Calculated properties

- amorphous HfO2 with 6.7 OH per nm², reaction [C2H2N3]* + Hf(NMe2)4 → NMe2* + [C2H2N3]Hf(NMe2)3* (Hf(NMe2)4 = tetrakis(dimethylamido)hafnium) at a full inhibitor layer of 1,2,4-triazole (bound by triazole + OH* → C2H2N3* + H2O; 4.2 per nm²), 1.19 nm² cell: rev-vdW-DF2//r2SCAN+rVV10 (remark: not checked against measurements; one patch of a glass that a learned potential made) reaction energy before product desorption, relative to the separated reactants -0.83 eV